Relaxed structures from a DFT study of these cases:
- an O vacancy with 2 N in place of 2 O beside it near the interface of amorphous HfO2 on amorphous InGaZn4O7
- an O vacancy near the interface of amorphous HfO2 on amorphous InGaZn4O7

They can include metastable forms and reference structures, such as a clean host or a free molecule. Learned potentials proposed many of the starting structures, and made any amorphous part.

A periodic cell (Ga11Hf40In11N2O154Zn44, charge +5, net moment 1 μB), relaxed in r2SCAN:
262
Lattice="11 0 0 0 11 0 0 0 26.5684" pbc="T T T"
O 4.313 8.597 0.166
O 2.921 6.407 0.573
O 10.899 7.142 0.55
In 1.448 2.508 0.923
O 9.655 9.513 0.886
O 6.661 8.992 0.997
Zn 7.265 7.143 1.116
Zn 0.12 10.768 1.097
O 6.123 5.57 1.316
O 1.154 4.476 1.44
Zn 2.779 8.302 1.423
Zn 5.837 1.831 1.531
O 1.803 9.915 1.499
O 5.113 0.014 1.6
In 7.924 10.503 1.62
Zn 4.322 5.898 1.923
O 10.806 1.546 2.025
Zn 3.255 0.002 2.185
Zn 10.079 7.864 2.178
O 7.711 1.419 2.34
O 2.577 1.799 2.52
O 8.843 4.071 2.639
Zn 5.461 9.116 2.604
O 5.322 3.284 2.668
Zn 6.881 4.379 2.682
Ga 9.236 2.312 2.773
O 8.346 7.174 2.786
O 4.189 7.716 2.803
Zn 1.37 5.079 3.228
O 3.343 5.349 3.595
O 0.011 6.395 3.641
O 7.019 9.894 3.64
Zn 0.902 1.732 3.749
In 3.649 3.152 3.803
O 10.184 9.07 3.901
O 3.978 10.377 3.981
In 9.006 5.594 4.118
Zn 5.74 0.142 4.428
O 1.622 3.433 4.45
Zn 8.118 8.513 4.404
O 9.875 1.741 4.495
Ga 3.647 6.994 4.471
O 7.071 4.745 4.649
O 2.131 8.171 4.583
Ga 0.322 7.841 4.728
Zn 10.027 10.818 4.701
O 4.946 1.896 5.031
O 1.214 0.154 5.064
Ga 2.673 9.886 5.107
Zn 6.289 3.205 5.343
O 8.231 7.06 5.671
O 5.008 7.218 5.666
O 9.959 4.758 5.866
Zn 0.929 4.475 5.971
Zn 9.479 2.866 6.099
Zn 6.474 5.982 6.106
O 8.913 10.281 6.203
O 2.245 5.803 6.467
O 0.007 7.754 6.534
O 5.949 10.705 6.453
Ga 1.137 1.135 6.655
Zn 5.338 8.829 6.669
Zn 4.638 1.212 6.809
O 7.718 2.158 6.751
O 3.241 9.32 6.799
O 5.299 4.216 6.859
Ga 7.634 0.267 7.029
O 0.335 2.729 6.965
In 9.392 6.34 7.295
O 2.823 0.98 7.378
Zn 1.837 7.428 7.377
Zn 10.122 9.324 7.363
Zn 3.65 4.968 7.48
O 0.327 10.859 7.779
O 7.52 5.335 7.948
O 6.337 8.12 8.238
In 6.645 3.348 8.264
Ga 2.583 10.226 8.335
O 5.17 1.808 8.634
Zn 0.608 3.702 8.729
O 10.6 5.359 8.733
O 9.528 8.104 8.826
O 2.572 3.881 8.947
O 1.765 8.592 8.908
O 7.655 10.88 8.884
O 4.101 6.347 8.952
Zn 3.22 2.074 9.234
Zn 4.534 8.178 9.271
Zn 5.779 0.152 9.477
Ga 0.213 0.637 9.477
In 6.317 6.093 9.484
O 4.195 10.031 9.46
In 7.739 8.839 9.696
O 2.021 0.445 9.765
O 10.751 2.331 9.814
O 7.561 2.805 10.083
In 0.2 8.706 10.291
O 5.379 4.349 10.407
Ga 9.987 5.813 10.368
O 10.099 10.549 10.434
Zn 8.307 1.064 10.483
In 3.391 5.133 10.531
O 5.927 7.76 10.722
O 8.146 6.06 10.828
Zn 5.648 2.447 11.06
O 3.798 1.726 11.243
O 6.492 0.585 11.299
Zn 8.125 4.136 11.276
In 3.308 10.651 11.34
O 10.994 6.97 11.351
O 10.04 4.352 11.612
Zn 10.759 2.523 11.72
O 8.314 8.889 11.694
O 1.566 9.573 11.778
O 2.091 4.407 12
O 3.637 6.68 12.177
Zn 9.317 10.403 12.291
Zn 2.52 2.545 12.398
Ga 5.159 7.713 12.368
N 9.082 1.437 12.473
Zn 8.262 7.181 12.592
Zn 2.153 7.994 12.645
O 4.604 9.463 12.572
Zn 0.08 5.457 12.908
Zn 6.288 10.647 12.967
O 0.893 1.615 13.06
O 6.866 4.062 13.051
N 6.071 3.092 13.152
Zn 2.781 5.332 13.551
O 6.371 7.076 13.644
O 1.289 6.747 13.845
O 10.285 9.751 13.848
Zn 1.048 10.699 13.812
O 4.874 0.66 13.985
O 9.48 6.353 13.994
Ga 9.283 2.471 14.059
O 2.943 2.979 14.287
O 10.708 3.879 14.268
O 7.286 9.704 14.347
Zn 10.681 7.885 14.404
O 2.266 9.226 14.363
Zn 6.108 5.391 14.548
Zn 4.059 10.025 14.546
Hf 4.716 2.354 14.962
Hf 1.06 2.566 15.22
O 10.047 1.348 15.334
O 8.345 3.394 15.339
O 3.302 5.871 15.273
Hf 9.005 10.365 15.388
O 1.625 0.681 15.575
Hf 6.743 8.103 15.618
O 4.539 8.46 15.574
Hf 9.449 5.101 15.705
Hf 2.466 7.695 15.743
O 5.296 4.224 15.822
O 7.569 5.922 15.794
O 8.707 8.435 16.122
O 0.524 7.603 16.196
O 7.754 0.728 16.325
O 10.541 10.04 16.634
O 4.932 1.512 16.662
O 2.164 3.51 16.659
O 10.7 3.432 16.876
Hf 9.003 2.154 17.145
Hf 3.531 4.918 17.056
O 5.734 6.939 17.098
O 6.282 9.504 17.082
O 2.689 9.296 17.259
Hf 1.379 10.787 17.378
O 9.77 6.098 17.493
Hf 6.649 5.235 17.569
Hf 6.166 0.458 17.733
O 3.114 6.798 17.676
Hf 10.251 8.184 17.658
O 8.233 3.946 17.869
Hf 4.597 8.488 17.878
O 2.179 1.337 18.272
O 10.457 1.307 18.308
O 5.019 4.441 18.421
Hf 1.012 2.873 18.518
O 7.876 1.073 18.822
O 8.679 8.994 18.817
O 4.731 10.363 18.751
O 0.242 9.72 18.869
O 2.532 4.293 19.011
O 7.479 6.246 19.062
Hf 9.255 5.242 19.347
O 5.435 1.816 19.402
O 0.464 7.26 19.375
O 5.556 7.97 19.748
Hf 9.51 10.826 19.672
O 0.098 4.507 19.927
Hf 4.271 3.45 20.09
Hf 1.73 5.857 20.178
Hf 7.644 7.999 20.279
Hf 4.4 0.182 20.5
O 0.829 2.143 20.493
O 8.672 3.672 20.463
Hf 1.136 8.956 20.526
O 2.462 10.519 20.495
Hf 7.22 2.136 20.71
O 2.749 7.654 20.7
O 9.061 6.609 20.928
O 9.082 1.271 21.058
O 5.923 3.75 21.136
O 3.46 1.869 21.195
O 8.65 9.618 21.181
O 0.013 10.593 21.168
O 6.304 0.411 21.326
O 3.438 5.024 21.251
Hf 10.276 2.887 21.535
Hf 4.67 7.629 21.613
Hf 1.667 0.876 21.884
O 4.553 9.679 21.933
O 10.991 8.196 22.137
O 1.167 5.958 22.2
O 6.709 8.314 22.167
O 5.769 6.129 22.496
O 7.394 2.528 22.774
Hf 9.919 6.335 22.767
Hf 9.85 10.06 22.838
O 1.45 3.232 22.881
O 10.083 4.295 22.932
Hf 6.29 10.236 22.945
O 10.84 1.26 22.962
O 1.782 9.786 23.016
Hf 6.341 4.284 23.128
Hf 2.711 4.663 23.11
O 3.569 7.368 23.325
Hf 1.572 7.768 23.467
O 8.085 5.588 23.562
O 8.142 10.881 23.602
O 4.439 3.614 23.68
O 8.918 8.147 23.666
O 2.349 1.097 23.855
Hf 7.012 7.257 24.079
O 5.588 0.68 24.267
Hf 0.478 2.421 24.598
O 10.968 6.829 24.551
O 5.852 8.926 24.589
Hf 7.638 1.567 24.724
O 2.349 5.791 24.746
O 10.75 9.759 24.722
Zn 9.084 4.175 24.793
Hf 3.98 1.993 24.969
O 9.473 2.136 25.019
O 7.15 3.627 25.044
Hf 1.831 10.458 25.016
O 5.567 6.065 25.124
O 2.133 8.454 25.293
Hf 3.9 7.176 25.433
O 2.317 3.037 25.635
O 10.904 4.185 25.575
Hf 9.827 8.202 25.69
O 3.586 0.12 25.875
O 8.081 7.255 25.899
O 0.779 0.916 26.082
Hf 5.437 10.214 26.227
O 7.206 0.382 26.328
Zn 5.911 4.439 26.321
Hf 1.028 5.659 26.371
O 5.087 2.648 26.456

A periodic cell (Ga11Hf40In11N2O154Zn44, charge +6), relaxed in r2SCAN:
262
Lattice="11 0 0 0 11 0 0 0 26.5684" pbc="T T T"
O 4.306 8.622 0.183
O 2.922 6.425 0.58
O 10.894 7.155 0.551
In 1.444 2.52 0.923
O 9.651 9.525 0.891
O 6.646 8.985 1.016
Zn 7.266 7.14 1.125
Zn 0.12 10.78 1.095
O 6.133 5.566 1.33
O 1.152 4.487 1.437
Zn 2.777 8.306 1.442
Zn 5.873 1.823 1.501
O 1.799 9.92 1.533
O 5.127 0.007 1.601
In 7.923 10.502 1.634
Zn 4.321 5.909 1.925
O 10.804 1.556 2.033
Zn 3.261 0.013 2.17
Zn 10.072 7.87 2.18
O 7.707 1.421 2.356
O 2.589 1.805 2.51
O 5.317 3.283 2.619
O 8.827 4.076 2.639
Zn 5.441 9.115 2.625
Zn 6.871 4.366 2.702
Ga 9.235 2.314 2.79
O 8.335 7.183 2.792
O 4.183 7.709 2.824
Zn 1.372 5.08 3.227
O 3.354 5.336 3.589
O 0.006 6.398 3.629
O 7.015 9.887 3.634
Zn 0.908 1.734 3.748
In 3.661 3.153 3.805
O 10.166 9.069 3.907
O 3.987 10.377 3.963
In 9.008 5.6 4.119
Zn 5.75 0.144 4.43
O 1.626 3.434 4.441
Zn 8.119 8.53 4.441
O 9.867 1.748 4.509
Ga 3.63 6.972 4.501
O 7.061 4.714 4.639
O 2.126 8.175 4.572
Ga 0.318 7.842 4.722
Zn 10.028 10.821 4.716
O 1.209 0.155 5.048
O 4.962 1.907 5.012
Ga 2.674 9.89 5.092
Zn 6.347 3.161 5.423
O 8.191 7.034 5.667
O 5.014 7.211 5.669
O 9.956 4.769 5.862
Zn 0.931 4.478 5.964
Zn 9.475 2.877 6.124
Zn 6.458 5.949 6.116
O 8.876 10.258 6.185
O 2.264 5.825 6.408
O 5.952 10.708 6.446
O 10.985 7.744 6.522
Ga 1.117 1.138 6.645
Zn 5.343 8.824 6.676
Zn 4.615 1.193 6.778
O 7.702 2.181 6.774
O 5.307 4.252 6.846
O 3.25 9.325 6.779
Ga 7.635 0.281 7.038
O 0.338 2.745 6.954
In 9.38 6.339 7.309
O 2.805 0.973 7.354
Zn 1.833 7.429 7.351
Zn 10.105 9.32 7.363
Zn 3.645 4.99 7.471
O 0.274 10.879 7.749
O 7.511 5.332 7.951
In 6.577 3.372 8.343
O 6.35 8.144 8.251
Ga 2.582 10.221 8.32
O 5.142 1.801 8.584
Zn 0.613 3.697 8.735
O 10.586 5.342 8.738
O 9.509 8.093 8.813
O 2.58 3.893 8.91
O 4.087 6.379 8.933
O 1.744 8.594 8.868
O 7.665 10.914 8.893
Zn 3.206 2.073 9.212
Zn 4.54 8.193 9.28
Zn 5.763 0.158 9.432
O 4.182 10.036 9.444
Ga 0.193 0.616 9.466
In 6.331 6.138 9.486
O 2.006 0.427 9.739
In 7.757 8.88 9.716
O 10.778 2.319 9.812
O 7.495 2.799 10.15
O 5.384 4.363 10.328
In 0.215 8.662 10.288
Ga 9.957 5.764 10.377
O 10.114 10.492 10.417
In 3.398 5.148 10.506
Zn 8.231 1.069 10.578
O 5.935 7.797 10.736
O 8.124 6.051 10.846
O 3.76 1.735 11.21
Zn 5.637 2.398 11.162
O 6.425 0.483 11.272
Zn 8.063 4.138 11.343
In 3.307 10.652 11.329
O 10.959 6.936 11.35
O 9.997 4.314 11.624
Zn 10.689 2.453 11.716
O 8.333 8.901 11.72
O 1.59 9.537 11.757
O 2.066 4.442 11.951
O 3.669 6.656 12.187
Zn 2.458 2.573 12.331
Zn 9.37 10.42 12.28
N 9.067 1.417 12.443
Ga 5.173 7.714 12.386
Zn 8.286 7.184 12.599
O 4.588 9.459 12.597
Zn 2.198 7.99 12.656
Zn 0.101 5.432 12.88
O 0.909 1.588 13.049
Zn 6.288 10.621 12.98
N 5.868 3.092 13.078
O 6.699 4.014 13.12
Zn 2.783 5.307 13.554
O 6.385 7.059 13.655
O 1.309 6.739 13.834
O 10.306 9.737 13.842
Zn 1.063 10.698 13.813
O 4.878 0.715 13.971
Ga 9.281 2.438 14.022
O 9.493 6.346 13.995
O 2.879 3.066 14.212
O 10.714 3.876 14.251
Zn 10.707 7.869 14.387
O 2.282 9.235 14.366
O 7.281 9.694 14.363
Zn 6.112 5.383 14.592
Zn 4.078 10.052 14.555
Hf 4.596 2.374 15.002
Hf 1.052 2.579 15.21
O 10.063 1.345 15.32
O 8.356 3.39 15.301
O 3.318 5.877 15.28
Hf 9.018 10.354 15.378
O 1.672 0.702 15.565
Hf 6.754 8.094 15.628
O 4.556 8.479 15.58
Hf 9.461 5.094 15.69
Hf 2.484 7.7 15.741
O 5.283 4.196 15.837
O 7.583 5.921 15.811
O 8.721 8.434 16.126
O 0.544 7.61 16.188
O 7.783 0.709 16.336
O 2.242 3.461 16.64
O 10.563 10.043 16.619
O 4.942 1.464 16.663
O 10.744 3.424 16.858
Hf 9.022 2.15 17.128
Hf 3.548 4.932 17.07
O 5.714 6.909 17.088
O 6.307 9.477 17.107
O 2.708 9.298 17.26
Hf 1.399 10.782 17.359
O 9.801 6.093 17.483
Hf 6.665 5.229 17.58
Hf 10.266 8.184 17.645
Hf 6.183 0.443 17.733
O 3.108 6.805 17.692
O 8.269 3.95 17.846
Hf 4.606 8.481 17.884
O 2.194 1.318 18.285
O 10.465 1.312 18.305
O 5.032 4.448 18.438
Hf 1.038 2.857 18.515
O 7.888 1.081 18.826
O 8.703 8.997 18.826
O 4.751 10.35 18.765
O 0.259 9.725 18.858
O 2.535 4.293 19.005
O 7.506 6.257 19.047
Hf 9.281 5.251 19.336
O 5.444 1.816 19.406
O 0.462 7.258 19.38
Hf 9.52 10.833 19.664
O 5.571 7.951 19.755
O 0.11 4.506 19.94
Hf 4.282 3.451 20.093
Hf 1.739 5.862 20.171
Hf 7.657 8.002 20.278
Hf 4.407 0.185 20.5
O 0.837 2.143 20.491
O 8.677 3.681 20.452
Hf 1.14 8.961 20.518
O 2.47 10.52 20.504
Hf 7.231 2.137 20.703
O 2.752 7.66 20.704
O 9.062 6.606 20.936
O 9.091 1.275 21.061
O 5.934 3.748 21.142
O 3.464 1.874 21.196
O 3.45 5.038 21.247
O 8.64 9.633 21.189
O 0.016 10.596 21.162
O 6.303 0.427 21.344
Hf 10.28 2.898 21.521
Hf 4.675 7.623 21.61
Hf 1.674 0.88 21.878
O 4.565 9.672 21.928
O 10.992 8.205 22.14
O 1.173 5.968 22.203
O 6.716 8.306 22.176
O 5.776 6.127 22.52
O 7.407 2.526 22.783
Hf 9.929 6.337 22.768
Hf 9.856 10.068 22.83
O 1.467 3.248 22.888
O 10.09 4.295 22.933
Hf 6.303 10.227 22.935
O 10.852 1.265 22.965
O 1.779 9.797 23.018
Hf 6.349 4.277 23.125
Hf 2.722 4.684 23.109
O 3.572 7.369 23.327
Hf 1.576 7.777 23.464
O 8.093 5.58 23.593
O 8.148 10.876 23.619
O 4.447 3.621 23.684
O 8.919 8.139 23.674
O 2.363 1.104 23.853
Hf 7.009 7.254 24.08
O 5.59 0.664 24.284
Hf 0.487 2.437 24.591
O 10.976 6.84 24.555
O 5.839 8.922 24.595
Hf 7.643 1.561 24.722
O 10.75 9.769 24.726
Zn 9.086 4.17 24.79
O 2.358 5.801 24.756
Hf 3.976 2.003 24.959
O 9.474 2.152 25.021
Hf 1.825 10.47 25.007
O 7.146 3.621 25.057
O 5.568 6.08 25.155
O 2.14 8.472 25.293
Hf 3.901 7.194 25.437
O 2.325 3.04 25.638
O 10.909 4.195 25.574
Hf 9.829 8.214 25.686
O 3.579 0.137 25.89
O 8.065 7.288 25.918
O 0.779 0.928 26.083
Hf 5.425 10.232 26.198
O 7.197 0.392 26.35
Zn 5.908 4.45 26.32
Hf 1.028 5.674 26.371
O 5.101 2.654 26.454

A periodic cell (Ga11Hf40In11N2O154Zn44, charge +6), relaxed in r2SCAN:
262
Lattice="11 0 0 0 11 0 0 0 26.5684" pbc="T T T"
O 4.357 8.574 0.145
O 2.936 6.403 0.566
O 10.905 7.134 0.555
In 1.457 2.523 0.906
O 9.677 9.51 0.899
O 6.678 8.996 1.027
Zn 7.272 7.142 1.115
Zn 0.13 10.779 1.105
O 6.128 5.565 1.291
O 1.165 4.484 1.441
Zn 2.811 8.309 1.408
O 1.85 9.94 1.393
O 5.129 0.017 1.587
Zn 5.834 1.84 1.553
In 7.941 10.513 1.617
Zn 4.335 5.908 1.927
O 10.816 1.557 2.025
Zn 3.272 0.018 2.176
Zn 10.082 7.852 2.191
O 7.728 1.433 2.297
O 2.578 1.81 2.513
Zn 5.468 9.141 2.631
O 5.343 3.289 2.707
O 8.848 4.084 2.665
Zn 6.893 4.406 2.678
Ga 9.243 2.323 2.771
O 8.342 7.174 2.793
O 4.195 7.731 2.806
Zn 1.362 5.089 3.237
O 3.343 5.362 3.587
O 0.004 6.41 3.653
O 7.012 9.922 3.683
Zn 0.898 1.741 3.756
In 3.635 3.166 3.798
O 10.165 9.079 3.928
O 3.966 10.403 3.996
In 9.009 5.606 4.148
Zn 8.105 8.508 4.394
Zn 5.729 0.138 4.505
O 9.862 1.754 4.497
O 1.612 3.441 4.465
Ga 3.634 7.007 4.477
O 2.114 8.193 4.562
O 7.058 4.797 4.653
Zn 10.006 10.829 4.724
Ga 0.307 7.85 4.755
O 4.943 1.908 5.041
O 1.184 0.173 5.09
Ga 2.644 9.908 5.107
Zn 6.248 3.259 5.302
O 8.243 7.085 5.692
O 4.995 7.272 5.676
O 9.961 4.782 5.906
Zn 0.93 4.473 6.006
Zn 9.482 2.884 6.1
Zn 6.468 6.038 6.111
O 8.953 10.346 6.288
O 2.264 5.817 6.412
O 0.029 7.765 6.571
O 5.942 10.761 6.577
Ga 1.102 1.139 6.695
Zn 5.293 8.866 6.722
Zn 4.61 1.328 6.834
O 7.729 2.197 6.776
O 3.163 9.321 6.807
O 5.277 4.225 6.852
O 0.3 2.729 7.024
Ga 7.668 0.323 7.094
In 9.386 6.36 7.342
Zn 1.917 7.47 7.316
O 2.807 1.015 7.378
Zn 10.144 9.331 7.415
Zn 3.618 4.959 7.482
O 0.395 10.828 7.864
O 7.464 5.412 7.972
In 6.683 3.414 8.231
O 6.291 8.161 8.299
Ga 2.506 10.248 8.353
O 5.125 1.911 8.685
Zn 0.517 3.661 8.833
O 10.466 5.29 8.835
O 9.506 8.091 8.842
O 4.018 6.383 8.917
O 2.5 3.928 8.951
O 1.85 8.519 8.954
O 7.676 10.956 8.976
Zn 5.733 0.12 9.236
Zn 3.083 2.1 9.21
Zn 4.397 8.194 9.321
O 4.152 10.051 9.384
In 6.224 6.185 9.498
Ga 0.22 0.597 9.608
In 7.741 8.881 9.685
O 2.046 0.451 9.8
O 10.772 2.284 9.995
O 7.379 2.894 10.155
In 0.319 8.571 10.314
O 5.283 4.529 10.504
In 3.285 5.226 10.532
Ga 9.801 5.707 10.455
O 10.24 10.339 10.486
Zn 7.829 1.125 10.771
Zn 5.413 2.557 10.809
O 5.779 7.858 10.79
O 7.994 6.124 10.88
O 5.995 0.353 11.227
O 3.642 1.884 11.265
In 3.594 10.761 11.334
O 10.787 6.941 11.417
Zn 7.795 4.227 11.478
O 9.766 4.323 11.776
O 8.077 9.005 11.763
O 1.767 9.682 11.796
Zn 10.293 2.421 11.87
O 1.884 4.579 11.946
Zn 2.216 2.671 12.24
O 3.614 6.689 12.236
Zn 9.412 10.407 12.233
N 8.743 1.262 12.529
Ga 5.133 7.685 12.482
Zn 8.211 7.208 12.613
Zn 6.599 10.145 12.645
Zn 2.345 8.158 12.716
Zn 0.149 5.484 12.818
N 5.954 2.794 12.903
O 4.657 9.524 12.869
O 0.765 1.658 13.114
O 6.523 3.93 13.168
Zn 1.113 10.698 13.527
Zn 2.71 5.302 13.618
O 6.303 6.936 13.723
O 5.328 2.257 13.796
O 1.423 6.931 13.846
O 10.345 9.692 13.803
O 9.414 6.45 13.994
O 2.797 3.138 14.099
Ga 8.65 1.92 14.233
Zn 10.754 7.835 14.36
O 7.305 9.53 14.38
O 0.095 4.391 14.479
O 2.343 9.438 14.479
Zn 5.942 5.169 14.678
Zn 4.196 10.127 14.827
Hf 0.842 2.63 15.076
O 10.151 1.332 15.283
O 8.514 3.386 15.291
O 3.392 5.908 15.309
Hf 9.079 10.183 15.335
Hf 3.847 2.368 15.576
Hf 9.512 5.151 15.615
Hf 6.785 7.925 15.626
O 2.043 1.009 15.65
Hf 2.499 7.753 15.699
O 4.626 8.44 15.672
O 7.497 5.797 15.799
O 4.893 0.661 15.953
O 7.834 0.811 15.991
O 5.114 3.98 16.061
O 8.786 8.321 16.124
O 0.588 7.535 16.193
O 2.439 3.426 16.629
O 10.64 10 16.567
O 10.83 3.338 16.908
Hf 9.108 2.111 17.129
O 5.662 6.782 17.108
O 6.477 9.385 17.13
Hf 3.585 5.073 17.18
O 2.736 9.353 17.229
Hf 1.448 10.822 17.293
Hf 6.214 0.307 17.5
O 9.811 6.027 17.468
Hf 6.701 5.142 17.637
O 3.086 6.925 17.724
Hf 10.346 8.113 17.655
O 8.275 3.834 17.907
Hf 4.622 8.43 17.881
O 10.568 1.22 18.261
O 2.321 1.298 18.311
O 7.936 0.925 18.591
Hf 1.091 2.793 18.555
O 5.026 4.569 18.572
O 4.79 10.362 18.618
O 8.783 8.922 18.804
O 0.339 9.682 18.817
O 2.52 4.319 18.975
O 7.545 6.231 19.028
O 5.453 1.824 19.203
Hf 9.322 5.224 19.356
O 0.462 7.196 19.38
Hf 9.575 10.755 19.617
O 5.598 7.957 19.727
O 0.127 4.44 19.971
Hf 4.287 3.418 20.102
Hf 1.733 5.816 20.232
Hf 7.693 7.981 20.274
Hf 4.431 0.16 20.389
O 0.866 2.084 20.477
O 8.688 3.691 20.479
Hf 1.178 8.925 20.499
O 2.508 10.469 20.477
Hf 7.26 2.113 20.623
O 2.775 7.605 20.701
O 9.115 1.27 20.9
O 9.089 6.584 20.932
O 5.941 3.679 21.11
O 8.68 9.607 21.147
O 0.046 10.548 21.141
O 6.318 0.42 21.232
O 3.51 1.808 21.167
O 3.421 4.942 21.267
Hf 10.303 2.862 21.525
Hf 4.709 7.616 21.603
Hf 1.707 0.816 21.892
O 4.595 9.679 21.857
O 0.032 8.167 22.125
O 1.187 5.924 22.232
O 6.738 8.305 22.15
O 5.804 6.097 22.449
O 7.463 2.506 22.699
O 1.457 3.185 22.841
Hf 9.949 6.311 22.781
Hf 9.887 10.017 22.828
O 10.846 1.224 22.923
O 10.106 4.265 22.929
Hf 6.301 10.25 22.895
O 1.803 9.781 23.021
Hf 6.391 4.253 23.091
Hf 2.724 4.601 23.14
O 3.615 7.387 23.32
Hf 1.608 7.752 23.467
O 8.169 10.869 23.535
O 8.113 5.576 23.566
O 4.479 3.592 23.659
O 8.953 8.132 23.651
O 2.355 1.079 23.863
Hf 7.038 7.257 24.067
O 5.622 0.705 24.205
Hf 0.496 2.394 24.578
O 10.991 6.821 24.557
O 5.902 8.952 24.553
Hf 7.67 1.534 24.682
O 2.371 5.789 24.734
O 10.768 9.755 24.723
Zn 9.11 4.147 24.787
Hf 4.018 1.98 24.962
O 9.499 2.116 24.999
O 7.161 3.59 25
Hf 1.861 10.443 25.049
O 5.598 6.062 25.1
O 2.153 8.435 25.293
Hf 3.924 7.153 25.427
O 2.344 3.043 25.592
O 10.936 4.164 25.567
Hf 9.848 8.201 25.697
O 3.64 0.105 25.845
O 8.089 7.278 25.893
O 0.806 0.922 26.082
Hf 5.478 10.192 26.223
O 7.248 0.344 26.28
Zn 5.937 4.428 26.292
Hf 1.043 5.66 26.367
O 5.101 2.645 26.46
